Calculated properties

1. ordered In₀.₂₅Al₀.₇₅P [P4̄3m, #215], zinc interstitial defect, ordered alloy: r2SCAN (remark: a lower state may be missing; the spin is unsure) unpaired electrons (charge +2) 0.0, unpaired electrons (charge +1) 1, unpaired electrons (charge 0) 0.0, local moment on the Zn atom (charge +1, in its PAW sphere) 0.13 μB
2. clean monoclinic HfO₂(001) surface, N atom (bonded to 2 C and Si) of intact adsorbed SiMe2(NMe2)2, surface concentration Γ = 0.95 nm⁻²: r²SCAN ΔSCF on r²SCAN+rVV10 geometries (remark: its lab check passed, but had no case like this; the surface is metastable, as it has a lower form; a bond of the surface opens) core-level N 1s binding energy (from the vacuum level of the adsorbate-free surface, calibrated to one measured line) 404.11 eV
3. extra W atom in methyl-doped organosilicate glass (SiCOH) at one CH3 to three Si, q = 0 e, averaged over the simulation cells: r2SCAN (remark: the glass is a bond-switching model; an electronic state is unsure; a saddle is unconfirmed) Bader charge of W (at the transition state of migration) 1.29 e, net spin moment (at the transition state of migration) 2.7 μB, distance from W to its nearest atom (at the transition state of migration) 1.69 Å, strain energy of the glass (at the transition state of migration) 9.01 eV
4. O vacancy with 2 neighboring O replaced by 2 N, near the a-SiO₂/a-InGaZnO₄ interface, 3.3 Å into the a-InGaZnO₄ from interface 1: HSE06 (remark: one site in one model; the glass itself may hold the carrier; includes a wider rearrangement of the stack; an unsure charge correction; this method missed its lab check) transition level above valence band of amorphous InGaZnO4 (+6/+5) 1.74 eV, transition level above valence band of amorphous InGaZnO4 (+5/0) 2.18 eV
5. GaN (gallium nitride) [P6₃mc, #186], Cu replacing Ga at a mixed edge–screw threading dislocation with an a+c Burgers vector, b = (1/3)⟨11-23⟩, u = [0001], gliding on (11̄00), lowest-energy core of those found, linear defect density 1/(10.4 Å): r2SCAN distance from Cu to its nearest atom (in the bulk, charge -1) 1.96 Å, Löwdin charge of Cu (in the bulk, charge -1) 1.23 e, Hirshfeld moment of Cu (in the bulk, charge -1) 0.62 μB
6. Ir(111) surface step (CH₃)₂NNH₂(a) → CH₃N(CH₂)NH₂(a) + H(a) (1.9 MeCp/nm² preadsorbed), A = 1.61 nm²: harmonic transition-state theory on optB88-vdW//rev-vdW-DF2 (remark: the same calculation in rev-vdW-DF2 missed its lab check on clean surfaces' barriers; may be too fast, as any rise to the separated fragments isn't counted) log10 of the forward rate constant in s⁻¹ (200 °C) 3.7, log10 of the forward rate constant in s⁻¹ (300 °C) 5.2, log10 of the forward rate constant in s⁻¹ (400 °C) 6.3
7. amorphous Ga-Zn mixed oxide with a molar Ga-to-Zn ratio of 5:1, O atom (bonded to 3 Ga; 3.02 Å from the defect) at interstitial H (charge -1; as H on metal; nearest metals Ga at 1.6 Å, Ga at 2.6 Å, Ga at 2.7 Å, Ga at 2.8 Å and Zn at 2.9 Å): HSE06 on r²SCAN geometries (remark: such values missed their lab check; a learned potential made the glass; usually not the lowest form at this charge) quadrupole coupling C_Q of ¹⁷O 5.75 MHz
8. clean Co(0001), C atom (bonded to H and 2 C, and to 2 Co of the surface; one of 2 alike) of intact adsorbed RuCp2, surface concentration Γ = 1.19 nm⁻²: r²SCAN ΔSCF on r²SCAN+rVV10 geometries (remark: not checked against measurements; partly dissociated, with a bond stretched by over 18%; at best metastable, as a reacted form is lower) core-level C 1s binding-energy shift (relative to C bonded to H, 2 C and Ru in gaseous RuCp2, after adding the adsorbate-free surface's work function) -0.81 eV, initial-state part of the C 1s shift (relative to C bonded to H, 2 C and Ru in gaseous RuCp2, after adding the adsorbate-free surface's work function) 1.90 eV, final-state (screening) part of the C 1s shift (relative to C bonded to H, 2 C and Ru in gaseous RuCp2, after adding the adsorbate-free surface's work function) -2.71 eV
9. zinc-blende Si₀.₅Ge₀.₅ [F4̄3m, #216], silicon-site rhenium, an ordered alloy, charge 0, spin 1/2, about D2d symmetry, nucleus: Ge with 4 Si at 2.40 Å, 6.05 Å from the atom with the most spin, mean of 4 alike: HSE06 net spin on the atom (in its Voronoi cell) -0.003 electrons, net p spin on the atom (in its PAW sphere) -0.002 electrons
10. AlN (aluminum nitride), defect pair of aluminum-site zirconium and aluminum-site zinc, charge -1, spin 1/2, about Cs symmetry, nucleus: N with 3 Al at 1.84 to 1.87 Å and 1 Zr at 2.13 Å, 2.13 Å from the atom with the most spin, mean of 2 alike: HSE06 principal ¹⁴N hyperfine value (smallest in size) 2.15 MHz, principal ¹⁴N hyperfine value (middle in size) -2.59 MHz, principal ¹⁴N hyperfine value (largest in size) -3.15 MHz, core-polarization part of the isotropic ¹⁴N hyperfine coupling -0.75 MHz
11. two-dimensional NbOCl₂ monolayer with the NbOI₂-type lattice, at +4% strain along the halogen-bridged axis with the other axis held, in a form with no polar shift, on the polar form's lattice: PBEsol (remark: not checked against measurements) energy relative to the polar form 29.46 meV per 8-atom cell
12. a rearranged form of amorphous SiO2 with free OH, after adsorbing 0.7 HCl per nm², 1.45 nm² cell: r²SCAN+rVV10 (remark: a rebuilt layer, which a real surface needn't reach; one patch of a glass that a learned potential made) shift of the vacuum level from the unmodified surface (against the potential deep in the slab) 0.04 eV
13. SiH₃Cl* → SiH₂Cl* + H* on Co-precovered, Si-terminated CoSi₂(111) (5.4 Co/nm²), A = 1.12 nm²: r²SCAN+rVV10//rev-vdW-DF2 (remark: the same calculation in rev-vdW-DF2 missed its lab check on clean surfaces' barriers; may include the slab's own magnetism; DFT didn't follow the whole path) reverse activation barrier from the separately adsorbed products 0.56 eV, energy of the transition state relative to the gas-phase reactant -2.40 eV
14. Zn2SnO4 (P4122) with Sb on 3.12% of the Zn sites (7.7×10²⁰ cm⁻³), periodic array of neutral dopants, site beside 4 O, at the undoped r2SCAN lattice, site symmetry 2, no spin-orbit coupling: LAK on r²SCAN geometries (remark: not checked against measurements) dopant scattering potential for electrons (rms matrix element times cell volume, between states 0.63 Å⁻¹ apart and 1.11 eV from the band edge) 200 eV Å³
15. rhombohedral LAO [R3̄c, #167], aluminum-site magnesium, M_tot = 1 μ_B at q = 0, M_tot = 0 μ_B at q = -1: HISS (remark: such barriers missed their lab check, and real ones can be far lower) classical capture barrier from the configuration-coordinate curves (electron capture at charge 0) 1.57 eV
16. amorphous In-Ga mixed oxide with a molar In-to-Ga ratio of 1:2, In atom (bonded to 5 O; 3.67 Å from the defect) at interstitial H (charge -1; as a hydroxyl; nearest metals Ga at 2.3 Å, Ga at 2.4 Å, Ga at 2.6 Å, Ga at 3.0 Å and In at 3.3 Å): r2SCAN (remark: such values missed their lab check, which had only other elements; a learned potential made the glass; metals trap two of the electrons, and in HSE06 such forms are almost never as stable as charge +1) quadrupole coupling C_Q of ¹¹⁵In 202 MHz, field-gradient asymmetry η 0.78
17. amorphous Ga-Zn mixed oxide with a molar Ga-to-Zn ratio of 1:2, H atom (of a hydroxyl; nearest O at 0.970 and 2.91 Å; its O has Ga at 2.02 Å (which has 4 O), Zn at 2.03 Å (4 O), Zn at 2.24 Å (5 O); H at 1.88 Å) at an O vacancy holding two H (charge +2; as one H on metal and a hydroxyl; the missing O was bonded to 1 Ga and 3 Zn; nearest metals Ga at 1.7 Å, Zn at 2.3 Å, Zn at 2.8 Å, Zn at 3.0 Å and Zn at 3.4 Å): HSE06 on r²SCAN geometries (remark: such values missed their lab check, which had only other elements; a learned potential made the glass) quadrupole coupling C_Q of ²H 0.290 MHz, field-gradient asymmetry η 0.02
18. non-crystalline In–Ga–Zn oxide with [In]:[Ga]:[Zn] = 2:1:2, O atom (neighbours Ga at 1.83 Å (which has 4 O), Zn at 1.91 Å (4 O), Zn at 1.97 Å (4 O); 3.27 Å from the defect) at an O vacancy holding one H (charge +1; as H on metal; the missing O was bonded to 1 In, 1 Ga and 1 Zn; nearest metals Ga at 1.7 Å, In at 2.3 Å, Zn at 2.4 Å, In at 3.3 Å and Zn at 3.3 Å): LAK on r²SCAN geometries (remark: such values missed their lab check; a learned potential made the glass) quadrupole coupling C_Q of ¹⁷O -4.07 MHz, field-gradient asymmetry η 0.79
19. O-vacancy defect near the interface between HfSiO₄ and Si(001), 2.7 Å into the amorphous HfSiO4 from interface 1, the upper (001) face of Si against HfSiO4, total charge 0, reaction: the O vacancy + H2 → 2 H on its cations: r²SCAN+rVV10 + transition-state theory with a kT/h prefactor (remark: one path at one site in one model; not checked against measurements) log10 of the zero-point-corrected forward rate per second (at 125 °C) 5.5, log10 of the zero-point-corrected forward rate per second (at 400 °C) 8.8
20. reaction of MoO₂Br₂ with CH₃SH to form MoO₂(CH₃S)Br and HBr in the gas phase: ωB97X-D3(BJ) reaction entropy at 298 K and 1 bar -8.3 J/(mol K), zero-point contribution to the reaction enthalpy -4.9 kJ/mol
21. polar orthorhombic (Pca21) Hf0.5Zr0.5O2 with Ba on 3.12% of the cation sites and compensating vacancies on 1.56% of the O sites, (001) film at -2% biaxial strain, one quasi-random Zr16Hf15BaO63 cell, uniform polarization reversal with oxygen crossing the cation planes, through Pbcm: r2SCAN (remark: the same calculation in r2SCAN+rVV10 missed its lab check; real films switch at far lower fields) intrinsic coercive field from the path's steepest slope (forward) 18.2 MV/cm, intrinsic coercive field from the path's steepest slope (backward) 19.8 MV/cm
22. gas-phase dissociative electron attachment e⁻ + ZnMe(OAc) → Zn(OAc) + CH3⁻: CCSD(T)//ωB97X-D3(BJ) (remark: not checked against measurements) thermochemical threshold energy at 0 K 3.16 eV
23. tetragonal germania, germanium-site calcium: HSE06 emission width at 300 K (electron capture at charge -1) 0.74 eV
24. Si (silicon), defect pair of tellurium on a lattice site and germanium on a lattice site, charge +1, spin 1/2, about C3v symmetry, nucleus: Te with 3 Si at 2.63 to 2.64 Å and 1 Ge at 2.73 Å, part of the defect, 2.73 Å from the atom with the most spin: r²SCAN on HSE06 geometries (remark: probably depends on the cell's size; sensitive to the k-mesh; the isotropic part lacks core polarization; in a test radical the isotropic part was over 25% off the all-electron value) isotropic ¹²⁵Te hyperfine coupling a -3324 MHz, axial ¹²⁵Te hyperfine coupling b (A∥ = a + 2b) 1.21 MHz